r²SCAN+rVV10 with the gap of HSE06, with independent particles predicts that Na₃GaP₂ (Ibam) has a k_film(248 nm) of 2.01 and a n_film(248 nm) of 2.58. derived from AMSET without the carriers' screening of phonons (r²SCAN's bands fitted to HSE06's, with spin-orbit coupling), and from the phonons' Boltzmann equation (r²SCAN) gives TlScSe₂ (P6₃/mmc) (temperature: 300) a ZT_max (n-type, T = 900 K, κph scaled from 300 K) of 1.27. HSE06 gives Ge₂Te (Cmcm) a theoretical band gap Eg of 0.00 eV. HSE06 gives NiPtS2Br2 (R-3m) a theoretical band gap Eg of 2.29 eV. r2SCAN predicts that Mg₂Re₄Si₅ (Ibam) has a K0 of 216 GPa. HSE06 with spin-orbit coupling where it matters, at 300 K predicts that gamma-indium(III) selenide has a HSE06 electron DOS mass of 0.16 m0. HSE06 with spin-orbit coupling where it matters, at 300 K predicts that ScAsSe2S (P63/m) (carriers: electrons) has a HSE06 electron DOS mass of 1.88 m0. r2SCAN gives Ca2Se7O16 (P1) (temperature: 300) a c-axis lattice thermal conductivity at room temperature from the Boltzmann transport equation with r2SCAN of 0.67 W/(m K). Boltzmann equation in r²SCAN+rVV10 gives ZnSnSbP (Cc) a proportion of κ_lat due to interband phonon tunnelling at room temperature (r2SCAN with vdW interactions) of 0.00 %, a lattice thermal conductivity anisotropy ratio κ_max/κ_min at room temperature (BTE, r2SCAN) of 1.04, a 300 K lattice thermal conductivity (LTC) in the lowest-κ direction from r2SCAN Boltzmann transport calculations of 13.20 W/(m K), a mean phonon Γ/ω (r2SCAN+vdW, 300 K) of 0.5 % and a r2SCAN BTE lattice thermal conductivity at room temperature, averaged over x, y and z of 13.42 W/(m K). AMSET without the carriers' screening of phonons (r²SCAN's bands fitted to HSE06's, with spin-orbit coupling) gives CaMg₄SnBi₂ (R3̄m) (temperature: 900, bands: hse06, carriers: electrons, doping: 19) a relative contribution of polar optical phonons to electron scattering in the pure crystal at 900 K of 85 %, a polar optical phonon scattering rate of electrons in the pure crystal at 900 K of 93.9 per ps, a σ (AMSET, ne = 10¹⁹ cm⁻³, T = 900 K) of 125 S/cm and an n-type Seebeck coefficient S (10¹⁹ cm⁻³, 900 K, AMSET) of -277 μV K⁻¹. Boltzmann equation in PET-MAD, on a structure that the potential relaxed and DFT didn't predicts that CuAu₂VTe₄ (P4̄2m) (temperature: 300) has a directionally averaged lattice contribution to the thermal conductivity at room temperature (MLFF + BTE) of 2.71 W/(m K), a lattice contribution to the thermal conductivity at room temperature, maximum over all directions (Boltzmann transport, machine-learnt potential) of 2.90 W/(m K), a κL along the lowest-κ direction at room temperature (MLIP, BTE) of 2.61 W/(m K), a max-to-min anisotropy ratio of the phonon thermal conductivity at room temperature from BTE calculations with a machine-learned force field of 1.11, an orientation-averaged phonon thermal conductivity at room temperature excluding phonon-isotope scattering (BTE with MLIP force constants) of 2.72 W/(m K) and an average phonon linewidth-to-frequency ratio at room temperature from the Boltzmann transport equation with a machine-learned interatomic potential of 2.44 %. r2SCAN predicts that MgGeTeO₆ (P312) has a ρ of 5.99 g/cc, a formation energy with respect to competing phases of 121 meV per atom and a cohesion energy of 4.44 eV/atom. r²SCAN+rVV10 gives Cu7Pd2Te12 (P-31m) a ρ of 7.83 g/cc, a formation energy with respect to competing phases of 69 meV per atom, a cohesion energy of 3.31 eV/atom and a DOS(EF) of 0.56 per eV per atom. r²SCAN+rVV10 gives Ca₂CdBi₂ (Pnma) a ρ of 6.60 g/cc, a formation energy with respect to competing phases of -13 meV per atom and a cohesion energy of 2.98 eV/atom. r2SCAN predicts that HgScTe (P4/nmm) has an enthalpy of formation of -0.80 eV/atom. Boltzmann equation in PET-MAD, on a structure that the potential relaxed and DFT didn't predicts that NiPd2O3 (Cccm) (temperature: 300) has an off-diagonal share of the lattice thermal conductivity at room temperature in an MLIP-based BTE calculation of 0.65 %, a proportion of heat-carrying phonon scattering due to 4-phonon interactions at room temperature (Peierls-Boltzmann equation, machine-learning force field) of 8.1 %, a phonon MFP at 50% of cumulative κL at room temperature from the Boltzmann transport equation with an MLIP of 152.6 nm, a lattice contribution to the a-axis thermal conductivity at room temperature (MLFF + BTE) of 59.70 W/(m K), a lattice thermal conductivity κb at room temperature from BTE calculations with an ML potential of 48.92 W/(m K) and a lattice thermal conductivity along [001] at room temperature obtained by solving the BTE with MLIP force constants of 63.31 W/(m K). r2SCAN predicts that ordered TiSe₀.₅S₁.₅ (P3̄m1) has a shear modulus μ of 21 GPa and a Young's modulus of elasticity of 52 GPa. r2SCAN predicts that Ti₇Fe₁₇Si₈ (Fm3̄m) has an enthalpy of formation of -0.46 eV/atom. r2SCAN predicts that BaRuGe₃ (105) (I4mm) has a specific surface energy of 0.91 J/m2. r2SCAN gives PdAl₃O₆H₂ (P3̄m1) a K0 of 209 GPa. AMSET without the carriers' screening of phonons (r²SCAN's bands fitted to HSE06's, with spin-orbit coupling) predicts that GaSe₃ (P1̄) (temperature: 900, bands: hse06, carriers: holes, doping: 19) has an AMSET thermopower at 900 K for 10¹⁹ cm⁻³ hole doping of 446 μV K⁻¹. r²SCAN+U predicts that Mn₂TiO₆ (C2/m) has a shear modulus μ of 81 GPa and a Young's modulus of elasticity of 212 GPa. r2SCAN predicts that K₂CuVSe₂S₂ (Fdd2) has a theoretical band gap Eg of 0.91 eV. r2SCAN gives KBa₃Bi₂In₂O₁₂ (R3̄m) an enthalpy of formation of -1.88 eV/atom. r2SCAN predicts that NbGe (Pnma) has an enthalpy of formation of -0.18 eV/atom. r²SCAN+rVV10 gives Sr₇LaBi₆Br₂ (Fm3̄m) a transparency bandwidth above the lowest plasmon energy of 0.00 eV, a spectral width of the hyperbolic region of 0.00 eV, a C*ab of 9, a lightness L* of 50, an a* of -3 and a color coordinate b* of -9. r2SCAN predicts that Ni₃Rh₈ (111) (C2/m) has an electron work function of 4.56 eV. the Boltzmann equation for a metal (on r²SCAN's electron-phonon coupling, with PBEsol's spin-orbit correction) gives La₃Pd₇Au₂ (P4/mmm) (spin-orbit: if heavy) a resistivity due to electron-phonon scattering at room temperature of 5.63 μΩ cm, an electrical resistivity due to phonon scattering at room temperature in the direction of highest conductivity (r²SCAN plus any spin-orbit coupling correction) of 5.51 μΩ cm, a r2SCAN electrical resistivity anisotropy ratio (max/min, including any SOC correction) of 1.07, an electron λ_mfp (300 K, r2SCAN, any SOC correction applied) of 61.2 nm, a τ_Drude (300 K, r2SCAN, SOC-corrected where applicable) of 60.9 fs and a ρ(300 K) for 8 nm × 8 nm wire (r2SCAN, SOC-corrected where applicable) of 21.5 μΩ cm. HSE06 predicts that IrPSe (P2₁3) has a theoretical band gap Eg of 2.23 eV. Boltzmann equation in r²SCAN predicts that Be₃CoS₄ (I4̄2m) (temperature: 300) (remark: without scattering by spins) has a r2SCAN BTE lattice thermal conductivity at room temperature, averaged over x, y and z of 47.63 W/(m K), a smallest principal value of the lattice thermal conductivity tensor at room temperature calculated with the r²SCAN functional of 44.6 W/(m K) and a lattice thermal conductivity anisotropy ratio κ_max/κ_min at room temperature (BTE, r2SCAN) of 1.10. r2SCAN gives FeAu₇ (Fm3̄m) a mean atomic volume of 17.1 A^3/atom. r²SCAN, for the best-conducting or the mean polarisation gives Nd₇ThB₄₈ (I4/mmm) a lowest plasmon energy ħω_p (highest-conductivity or averaged polarization) of 1.98 eV.